| Compound | Space group | Theory | Work function [eV] |
|---|---|---|---|
| (201) Pd$_{5}$B$_{2}$ surface | C2/c, no. 15 | RPBE | 4.6 |